First-principles data

[DFT (r2SCAN)] RhMg2GeSi (space group C2/m): calculated bandgap = 0.00 eV
[DFT (r2SCAN)] YbTe3O8 (space group P-1): calculated bandgap = 0.00 eV